Calculated properties

an isolated pair of neutral Ne and Si atoms, lowest electronic state found, relative to the separate atoms; scalar-relativistic LDA (remark: not checked against measurements); interaction energy (0.1 Å apart): 10463.7 eV; interaction energy (0.125 Å apart): 7346.7 eV; interaction energy (0.15 Å apart): 5430.3 eV; interaction energy (0.2 Å apart): 3244.6 eV; interaction energy (0.25 Å apart): 2059.4 eV; interaction energy (0.3 Å apart): 1361.9 eV
a-InGaO (In:Ga = 1:2), O atom (bonded to 1 In and 2 Ga at 1.85 to 2.16 Å), defect-free, melt-quenched sample 1; r2SCAN with semicore states (remark: such values missed their lab check; a learned potential made the glass); quadrupole coupling C_Q of ¹⁷O: 5.98 MHz
amorphous oxide with a metal composition of In:Ga:Zn = 3:2:1, In atom (with a share of the trapped electrons; neighbours O at 2.10, 2.13, 2.35 and 2.41 Å; nearest metal In at 2.89 Å; 2.85 Å from the defect) at interstitial H (charge -1; as a hydroxyl; nearest metals Zn at 2.3 Å, In at 2.5 Å, Ga at 2.6 Å, In at 2.8 Å and In at 3.4 Å); r2SCAN (remark: not checked against measurements; a learned potential made the glass; it may ionize in a larger cell; metals trap two of the electrons, and in HSE06 such forms are almost never as stable as charge +1; without the cell's charged background, about 0.2 eV higher per unit of positive charge; with the core hole its sign may differ); initial-state In 1s binding-energy shift (relative to its element's mean in the defect-free film): -0.06 eV; initial-state In 1s binding-energy shift (relative to the same atom without the defect): 0.34 eV
bare GaP(110), reaction InCl(g) → InCl* (adsorption of a growth species), lateral cell size 1.25 nm²; rev-vdW-DF2//r2SCAN+rVV10 (remark: not checked against measurements); adsorption energy (negative if bound): -0.99 eV